orthorhombic BaZrTe$_3$ (barium zirconium telluride) (space group Pnma, No. 62); r²SCAN; density: 5.91 g/cc; decomposition energy (negative if stable): 11 meV per atom; atomisation energy per atom: 4.38 eV/atom
Mg2ZnBN3 (space group P63/mmc); r²SCAN; density: 3.28 g/cc; decomposition energy (negative if stable): 6 meV per atom; atomisation energy per atom: 4.50 eV/atom
monoclinic KCuZrTe$_3$ (potassium copper zirconium telluride) (space group P2$_1$/m, No. 11); r²SCAN; density: 5.21 g/cc; decomposition energy (negative if stable): -35 meV per atom; atomisation energy per atom: 3.83 eV/atom
monoclinic NaLiZn$_3$O$_4$ (sodium lithium zinc oxide) (space group Cm, No. 8); r²SCAN; density: 4.71 g/cc; decomposition energy (negative if stable): 10 meV per atom; atomisation energy per atom: 3.72 eV/atom
hexagonal Ni$_2$Si; PBEsol; density: 7.58 g/cc; decomposition energy (negative if stable): 47 meV per atom; electronic density of states at the Fermi level N(E$_F$): 0.58 per eV per atom; vs experiment: density = 7.91 g/cm³ (θ, hexagonal, high-temperature)
monoclinic Hf$_2$Ti$_2$N$_3$ (hafnium titanium nitride) (space group C2/m, No. 12); r²SCAN; density: 9.79 g/cc; decomposition energy (negative if stable): 0 meV per atom; atomisation energy per atom: 6.98 eV/atom; electronic density of states at the Fermi level N(E$_F$): 0.42 per eV per atom
BaTiTeO6 (space group P312); r²SCAN; density: 4.98 g/cc; decomposition energy (negative if stable): -45 meV per atom; atomisation energy per atom: 5.35 eV/atom
CuV2O6 (space group P-1); r2SCAN+U; density: 3.96 g/cc; decomposition energy (negative if stable): -3 meV per atom